DFT results

According to HSE06-D3//r²SCAN+rVV10, hexafluorobutadiene adsorbed on chlorinated monoclinic HfO2(-111), with 2.3 terminal Cl and 6.9 bridging Cl per nm² (coverage 0.76 per nm², intact) (remark: not checked against measurements) has an adsorption energy (negative if bound) of -0.43 eV.

According to optB88-vdW//rev-vdW-DF2, CO-precovered Mo(110) (10.7 CO per nm²) with adsorbed MoCl5 (surface cell area 1.12 nm²) (remark: the same calculation in rev-vdW-DF2 missed its lab check on clean surfaces; an adsorbed state may be short-lived; only a state on top of the layer, and a chemisorbed one may have been missed; it may split as it lands) has an adsorption energy (negative if bound) of -0.54 eV.

According to HSE06-D3//r²SCAN+rVV10, trisilylamine adsorbed on GaN(0001), with OH on three in four of the top Ga atoms and H2O on the rest (molecular adsorbate, areal density 0.95 nm⁻²) (remark: not checked against measurements; the slab has an unscreened polarization field; the surface is metastable, as it has a lower form) has an adsorption energy (negative if bound) of -0.58 eV.

At the r²SCAN+rVV10 level, W(NtBu)2(NMe2)2 adsorbed on bare hexagonal La2O3(0001) (molecular adsorbate, areal density 0.62 nm⁻²) (remark: not checked against measurements) shows an adsorption energy (negative if bound) of -2.24 eV.

At the RPBE//rev-vdW-DF2 level, the CH3 adsorbate on the CoSi(100) slab with mixed Co–Si termination and a pre-existing adlayer of 3.4 CH2CHCH2 units per nm² (surface cell area 1.17 nm²) (remark: the same calculation in rev-vdW-DF2 missed its lab check on clean surfaces) shows an adsorption energy (negative if bound) of -1.11 eV and a change in adsorption energy from the clean surface (positive if weaker) of 0.67 eV.

According to r²SCAN+rVV10//rev-vdW-DF2, Al(CH3CH(CH2)CH3)2(N(CH3)2) adsorbed on Al-terminated D023-ZrAl3(110) (remark: the same calculation in rev-vdW-DF2 missed its lab check; some starts fell apart, so it may be short-lived) has an adsorption energy (negative if bound) of -2.14 eV and a formation energy (against Al(s), CH4(g), NH3(g) and H2(g)) of 5.49 eV.

At the RPBE-D3//r²SCAN+rVV10 level, OH adsorbed on Si(111), with one F on each top Si atom (coverage 0.87 per nm², intact) (remark: not checked against measurements; an idealized termination; a bond of the surface opens) shows an adsorption energy (negative if bound) of -2.29 eV.

At the rev-vdW-DF2 level, Ir(100) with adsorbed IrO2 (remark: this method missed its lab check) shows an adsorption energy (negative if bound) of -4.99 eV and a formation energy (against Ir(s), H2O(g) and H2(g)) of 1.30 eV.

At the RPBE//rev-vdW-DF2 level, atomic Cl adsorbed on Si-terminated IrSi(011) (axes b < a < c) precovered with 4.4 PF3 per nm² (surface cell area 1.57 nm²) (remark: the same calculation in rev-vdW-DF2 missed its lab check on clean surfaces) shows an adsorption energy (negative if bound) of -2.69 eV and a change in adsorption energy from the clean surface (positive if weaker) of 0.61 eV.

At the r²SCAN+rVV10//rev-vdW-DF2 level, CH3C(CH2)OH on η2-CuAl(001), Al/Cu termination, axes chosen so that b < c < a (remark: the same calculation in rev-vdW-DF2 missed its lab check) shows an adsorption energy (negative if bound) of -1.79 eV and a formation energy (against CH4(g), H2O(g) and H2(g)) of 1.94 eV.

According to r²SCAN+rVV10, BuSH adsorbed on bare monoclinic ZrO2(-111) (molecular adsorbate, areal density 0.75 nm⁻²) (remark: not checked against measurements; at best metastable, as a reacted form is lower in r2SCAN+rVV10) has an adsorption energy (negative if bound) of -1.26 eV.

According to ωB97M-V//r²SCAN+rVV10, Ti(NMe2)4 adsorbed on bare rutile TiO2(110) (molecular adsorbate, areal density 0.87 nm⁻²) (remark: not checked against measurements; partly dissociated, with a bond stretched by over 18%; depends on the slab's thickness; at best metastable, as a reacted form is lower in r2SCAN+rVV10) has an adsorption energy (negative if bound) of -1.55 eV.

At the rev-vdW-DF2 level, WOF4 on Si-terminated tetragonal WSi2(112) with 5.6 preadsorbed I atoms per nm² (surface cell area 1.24 nm²) (remark: this method missed its lab check on clean surfaces; the surface itself rearranges; the layer has a lower arrangement that the search missed; may include a further rebuilding of the surface) shows an adsorption energy (negative if bound) of -0.41 eV.

According to rev-vdW-DF2, TiCpCl3 adsorbed on Si-terminated C54-TiSi2(111) precovered with 8.8 Si per nm² (surface cell area 1.82 nm²) (remark: this method missed its lab check on clean surfaces; the search may have missed a lower arrangement of the layer) has an adsorption energy (negative if bound) of -0.68 eV.

At the RPBE//rev-vdW-DF2 level, CH3 on Al/Sc-terminated Al3Sc(111) in the presence of preadsorbed scandium (10.3 × 10¹⁴ atoms/cm²) (surface cell area 1.16 nm²) (remark: the same calculation in rev-vdW-DF2 missed its lab check on clean surfaces) shows an adsorption energy (negative if bound) of -2.27 eV and a change in adsorption energy from the clean surface (positive if weaker) of -0.61 eV.

At the optB88-vdW//rev-vdW-DF2 level, Si3H8 on Si-terminated CoSi2(111) with 1.3 iPr-amd nm⁻² preadsorbed (1.49 nm² cell, iPr-amd: N,N'-diisopropylacetamidinate) (remark: the same calculation in rev-vdW-DF2 missed its lab check on clean surfaces) shows an adsorption energy (negative if bound) of -0.56 eV.

According to rev-vdW-DF2, adsorbed AlH(CH3)2 on Al-terminated Al3Ta(110) carrying 17.9 pre-adsorbed Ta per nm² (surface cell area 1.4 nm²) (remark: this method missed its lab check on clean surfaces; it may split as it lands) has an adsorption energy (negative if bound) of -3.61 eV and a change in adsorption energy from the clean surface (positive if weaker) of -1.91 eV.

According to rev-vdW-DF2//r²SCAN+rVV10, SiMe3Cl adsorbed on α-cristobalite SiO2(101) with 4.9 NH2 per nm² (molecular adsorbate, areal density 0.61 nm⁻²) (remark: not checked against measurements; the surface is metastable, as it has a lower form) has an adsorption energy (negative if bound) of -0.41 eV.

According to optB88-vdW//rev-vdW-DF2, NH3 on Ru(10-15) with 1.2 chd nm⁻² preadsorbed (1.69 nm² cell, chd: 1,3-cyclohexadiene) (remark: the same calculation in rev-vdW-DF2 missed its lab check on clean surfaces) has an adsorption energy (negative if bound) of -1.09 eV.

According to RPBE//rev-vdW-DF2, atomic I adsorbed on Ni/Si-terminated NiSi(111) precovered with 0.6 iPr-dad per nm² (1.54 nm² cell, iPr-dad: 1,4-diisopropyl-1,4-diazabutadiene) (remark: the same calculation in rev-vdW-DF2 missed its lab check on clean surfaces) has an adsorption energy (negative if bound) of -2.36 eV.

According to r²SCAN+rVV10//rev-vdW-DF2, Rh(acac)3 adsorbed on Rh(211) precovered with 5.6 NH per nm² (1.78 nm² cell, acac: acetylacetonate) (remark: the same calculation in rev-vdW-DF2 missed its lab check on clean surfaces; the slab's lower magnetic state isn't used) has an adsorption energy (negative if bound) of -1.66 eV.

According to optB88-vdW//rev-vdW-DF2, Si(CH3)3(OCH(CH2N(CH3)2)(CH3)) adsorbed on Cu(111) (remark: the same calculation in rev-vdW-DF2 missed its lab check) has an adsorption energy (negative if bound) of -1.15 eV and a formation energy (against CH4(g), NH3(g), H2O(g), SiH4(g) and H2(g)) of 3.14 eV.

According to r²SCAN+rVV10//rev-vdW-DF2, adsorbed Ni(CO)4 on Si-terminated NiSi2(111) carrying 15.6 pre-adsorbed Ni per nm² (surface cell area 1.15 nm²) (remark: the same calculation in rev-vdW-DF2 missed its lab check on clean surfaces; an adsorbed state may be short-lived; it may split as it lands) has an adsorption energy (negative if bound) of -1.51 eV.

At the vdW-DF2 level, TDMAH/ZrN(100) (clean surface) (molecular adsorbate, areal density 0.73 nm⁻²) (remark: the same calculation in r2SCAN+rVV10 missed its lab check) shows an adsorption energy (negative if bound) of -2.32 eV.

At the optB88-vdW//rev-vdW-DF2 level, AlI3 adsorbed on Al-terminated NiAl(100) (remark: the same calculation in rev-vdW-DF2 missed its lab check; some starts fell apart, so it may be short-lived) shows an adsorption energy (negative if bound) of -3.18 eV and a formation energy (against Al(s), HI(g) and H2(g)) of -6.13 eV.

According to optB88-vdW//rev-vdW-DF2, NiCl2 adsorbed on Ni-terminated δ-Ni2Si(100) (axes b < a < c) precovered with 22.9 Ni per nm² (surface cell area 1.05 nm²) (remark: the same calculation in rev-vdW-DF2 missed its lab check on clean surfaces; a bond is so stretched that an adsorbate may be little more than its pieces; an adsorbed state may be short-lived; it may split as it lands) has an adsorption energy (negative if bound) of -4.15 eV and a change in adsorption energy from the clean surface (positive if weaker) of -0.36 eV.

According to r²SCAN+rVV10//rev-vdW-DF2, SiH3Cl/C6H6-covered tetragonal MoSi2(112) (Si-terminated, 1.8 C6H6/nm²) (surface cell area 1.65 nm²) (remark: the same calculation in rev-vdW-DF2 missed its lab check on clean surfaces) has an adsorption energy (negative if bound) of -0.42 eV.

At the ωB97M-V//r²SCAN+rVV10 level, EtSH adsorbed on fluorinated α-Al2O3(1-102), with 8.2 terminal F and 8.2 bridging F per nm² (coverage 0.82 per nm², intact) (remark: not checked against measurements; the surface is metastable, as it has a lower form; a bond of the surface opens) shows an adsorption energy (negative if bound) of -0.78 eV.

According to r²SCAN+rVV10, EtOH adsorbed on hydroxylated tetragonal SrTiO3(001), SrO-ended, with 3.3 OH that bridge two Sr and 3.3 lattice OH per nm² (molecular adsorbate, areal density 0.83 nm⁻²) (remark: not checked against measurements; the real surface's reconstruction is left out; the surface is metastable, as it has a lower form; at best metastable, as a reacted form is lower in r2SCAN+rVV10) has an adsorption energy (negative if bound) of -1.13 eV.

At the r²SCAN+rVV10//rev-vdW-DF2 level, Al(N(CH3)2)2(acac) adsorbed on Al/Cu-terminated θ-CuAl2(101) (acac: acetylacetonate) (remark: the same calculation in rev-vdW-DF2 missed its lab check) shows an adsorption energy (negative if bound) of -2.56 eV and a formation energy (against Al(s), CH4(g), H2O(g), NH3(g) and H2(g)) of 5.33 eV.

At the rev-vdW-DF2//r²SCAN+rVV10 level, SiHCl3 on the bare MgO(100) surface (molecular adsorbate, areal density 0.71 nm⁻²) (remark: not checked against measurements; a bond of the surface opens) shows an adsorption energy (negative if bound) of -1.22 eV.

According to ωB97M-V//r²SCAN+rVV10, MeOH adsorbed on AlN(10-10), with one F on each top Al and one H on each top N (molecular adsorbate, areal density 1.08 nm⁻²) (remark: not checked against measurements) has an adsorption energy (negative if bound) of -0.78 eV.